DFT results

According to LAK on r²SCAN geometries, an In atom (neighbours O at 2.17, 2.17, 2.20, 2.22, 2.29 and 2.31 Å; nearest metal Zn at 3.04 Å; 4.66 Å from the defect) at an O vacancy (charge +1; the missing O was bonded to 1 Ga and 2 Zn; nearest metals Ga at 1.6 Å, Zn at 1.9 Å, Ga at 3.0 Å, Zn at 3.2 Å and Ga at 3.7 Å) in amorphous InGaZnO4 with a low mass density of 5.53 g cm⁻³ (remark: not checked against measurements; a learned potential made the glass; the isotropic part lacks core polarization; this form is never the stable one in HSE06) has an isotropic ¹¹⁵In hyperfine coupling of 30.7 MHz, a principal ¹¹⁵In hyperfine value (smallest in size) of 30.0 MHz, a principal ¹¹⁵In hyperfine value (middle in size) of 30.5 MHz and a principal ¹¹⁵In hyperfine value (largest in size) of 31.6 MHz.